First-principles data

| Compound | Symmetry | Case | Method | Remark | Thermopower S with 1e+18 carriers/cm³ at 900 K [μV K⁻¹] | Thermopower S with 1e+19 carriers/cm³ at 900 K [μV K⁻¹] | Thermopower S with 1e+20 carriers/cm³ at 900 K [μV K⁻¹] | Thermopower S with 1e+21 carriers/cm³ at 900 K [μV K⁻¹] |
|---|---|---|---|---|---|---|---|---|
| GeSb2Te4 | R3m | conduction electrons | r2SCAN + SOC | The undoped crystal's own electrons and holes change the coefficient by 10 μV/K or more up to 10¹⁹ per cm³ at 300 K, up to 10²⁰ at 600 K and up to 10²⁰ at 900 K, and the second set's often at heavier doping and lower temperature too. Those values, of which some even have their sign reversed, hang on the overlap, and on giving electrons and holes the same relaxation time. r2SCAN can close a real gap. HSE06 gives these bands no gap | 24 | 14 | -83 | -121 |